Computed values

At the r²SCAN-D4/SMD//B3LYP-D4 level, HF-induced Ge–H bond breaking in the SiGe model cluster Ge(SiH₃)₂(OH)–H in water (3 further explicit waters, etchant at 1 mol/L, an alternative to the lowest path found, direct path with no adduct) (remark: this method missed its lab check; ωB97M-V's barriers for Ge and SiGe are far above those from measured etch rates) shows a Gibbs energy barrier at 25 °C (largest rise from the reactants or any minimum reached first) of 105.3 kJ/mol.

According to r²SCAN-D4/SMD//B3LYP-D4, the aqueous cleavage of the Si-Si bond of Si(GeH3)2(OH)-SiH3 (a cluster model of SiGe) by water (3 further explicit waters, in pure water, an alternative to the lowest path found, associative path) (remark: this method missed its lab check) has a Gibbs energy barrier at 25 °C (largest rise from the reactants or any minimum reached first) of 109.9 kJ/mol.

According to DLPNO-CCSD(T)/CBS//B3LYP-D4 plus ωB97M-V/SMD solvation, HF-mediated Si–Ge bond scission in the SiGe model cluster SiH₂(GeH₃)-GeH₃ in water (3 further explicit waters, etchant at 1 mol/L, associative path) (remark: this method missed its lab check; ωB97M-V's barriers for Ge and SiGe are far above those from measured etch rates) has a Gibbs energy barrier at 25 °C (largest rise from the reactants or any minimum reached first) of 104.1 kJ/mol and a log10 of the Eyring rate per bond in s⁻¹ (25 °C, 1 mol/L of etchant) of -5.4.

According to DLPNO-CCSD(T)/CBS//B3LYP-D4 plus ωB97M-V/SMD solvation, the aqueous cleavage of the Si-N bond of Si(NHSiH3)2(NH2)-NH2 (a cluster model of silicon nitride) by OH⁻ (3 further explicit waters, etchant at 1 mol/L, associative path) (remark: this method missed its lab check; ωB97M-V's Si-N barriers are far below those from measured etch rates) has a Gibbs energy barrier at 25 °C (largest rise from the reactants or any minimum reached first) of 65.9 kJ/mol and a log10 of the Eyring rate per bond in s⁻¹ (25 °C, 1 mol/L of etchant) of 1.2.